wurtzite GaN, Ca atom occupying a Ga lattice site neighboring a Ge atom occupying a Ga lattice site (Ca(Ga)–Ge(Ga)), charge +1, spin 1/2, about C1 symmetry, nucleus: Ga with 4 N at 1.93 to 1.95 Å, 3.37 Å from the atom with the most spin | r2SCAN on HSE06 geometries (remark: the isotropic part lacks core polarization; in a test radical the isotropic part was over 25% off the all-electron value) | isotropic hf interaction constant a of ⁶⁹Ga: -16.1 MHz | Ga-69 dipolar hyperfine constant A_dip (A∥ = A_iso + 2A_dip): 0.56 MHz